DFT results

crystal & symmetry & case & method & remark & result \\
\hline
ordered Ge3.5Si3.5C & #8 & neutral hydrogen interstitial defect, 32-atom cell, μi = μi(pure element) & HSE06 & doubtful: it includes the strain energy of another functional's geometry & defect formation energy 0.18 eV \\
Y4S3O4 & #38 & nitrogen at the oxygen position (site 2 of 3), substituted fraction x = 1/12 & HSE06 & doubtful: it includes the strain energy of another functional's geometry & substitution energy 6.24 eV \\
Sc4ZrO & #2 & - & HSE06 & - & density of electronic states g(E) within roughly 0.4 eV on either side of the Fermi level 0.764 states/eV per atom \\
ordered Ga0.25Al0.75As & #160 & neutral arsenic vacancy (site 8 of 8), supercell of 48 atoms & r2SCAN & - & average displacement of first-nearest-neighbor atoms away from the defect site -0.260 Å; maximum host-atom displacement 0.498 Å \\